Within RPBE on rescaled r2SCAN geometries, a free-standing 3.08 nm thick (001) film of Pt2Si in I4/mmm (21 atomic layers, both faces Si-terminated) (remark: this method missed its lab check on elements' work functions) is found to have a workfunction ϕ of 4.76 eV.
Within rev-vdW-DF2 on r2SCAN+rVV10 geometries, single Cs atom on free-standing monolayer 1H-MoTe₂ with one Te of the top layer substituted by O (remark: the same calculation in r2SCAN+rVV10 missed its lab check) is found to have a depth of the deepest binding site below the free-atom energy (positive if bound) of 2.23 eV, a saddle-point energy for permeation relative to the free atom of 4.61 eV, a most favourable site energy, adatom on the perfect sheet taken as zero of -0.83 eV and an energy at the top of the pass-through path measured from the adatom state on the pristine monolayer of 6.00 eV.
interstitial O near the interface of HfSiO4 on Si(001) (0.8 Å into the Si from interface 2, the lower (001) face of Si against HfSiO4, bonded to 2 Si at charge 0, bonded to 1 Hf + 1 Si at charge -2) was studied in hybrid DFT (HSE06) (remark: one site in one model; one charge is only metastable; its depth differs with its charge; this method missed its lab check; includes rebonding), where its configuration-coordinate difference ΔQ between the 0 and -1 charge states equals 13.1 amu^½ Å.
the product complex of the gas-phase protolysis RuCp2 + PH3 → Ru(PH2)Cp + CpH (singlet) was studied in r2SCAN-D4//ωB97X-D3(BJ) (remark: not checked against measurements), where its enthalpy at 298 K with respect to the infinitely separated reactants equals 63.6 kJ mol⁻¹.
The band of the Si-O stretch of O bonded to Si and Sn (mixed with the Sn-O stretch of O bonded to Si and Sn; one mode per cell) at the reacting site after the step Sn-O-H* + HfCl4 → Sn-O-HfCl3* + HCl (earlier: SnCl4 binds at O-H and loses Cl as HCl, then H2O replaces the grafted group's Cl with OH, releasing HCl (three times)) on SiO₂(101) (α-cristobalite, 4.9 single silanols/nm²) (1.6 nm² cell) was studied in r2SCAN+rVV10 (remark: such values missed their lab check in r2SCAN+rVV10; the product may have lower forms), where its harmonic wavenumber equals 1028 cm^-1 and its harmonic frequency with H replaced by D equals 1029 cm^-1.
Within RPBE on rescaled r2SCAN geometries, an additional O atom in a-TiB₂ (in one cell, at the highest saddle of the easiest endless path, with nearby atoms B 1.36, Ti 1.90, Ti 2.04, Ti 2.40 Å away, without zero-point energy) (remark: not checked against measurements; for H in metallic glasses such barriers are mostly above the measured ones; a learned potential made the glass) is found to have a per-atom permeation barrier with respect to gaseous triplet O₂ of -0.19 eV and an activation energy of the diffusion coefficient of 2.76 eV.
Within DFT (r2SCAN), Si₃N₄ in P31c (α-Si3N4-type structure, in shear on (0001) along [-12-10], other stresses relaxed) (remark: the indices depend on the axes' setting, which may be turned 180° about c from the usual one) is found to have a τ_true(γ = 21%) of 27.1 GPa, a τ_true(γ = 24.5%) of 30.9 GPa, a τ_true(γ = 28%) of 34.5 GPa, a τ_true(γ = 29.8%) of 36.1 GPa and a τ_true(γ = 30.6%) of 36.4 GPa.
Within optB88-vdW//rev-vdW-DF2, CH adsorbed on the Ir(111) surface precovered with 5.8 × 10^14 CH₃C/cm² (1.03 nm² cell) (remark: the same calculation in rev-vdW-DF2 missed its lab check on clean surfaces) is found to have a ΔE_form (ref. CH₄(g) and H₂(g)) of 0.88 eV and a coverage-induced change in adsorption energy from the clean surface (positive if weaker) of 0.39 eV.